{"formula": "CaCdF₂Cl₂", "sg": "No. 10", "xc": "r²SCAN+D3(BJ)", "mean interatomic distance between cadmium and its 7 nearest neighbouring atoms [Å]": 2.493, "mean interatomic distance between calcium and its 7 nearest neighbouring atoms [Å]": 2.501}
{"formula": "CaCd₃F₄Cl₄", "sg": "No. 6", "xc": "r²SCAN+D3(BJ)", "mean interatomic distance between cadmium and its 7 nearest neighbouring atoms [Å]": 2.476, "mean interatomic distance between calcium and its 7 nearest neighbouring atoms [Å]": 2.492}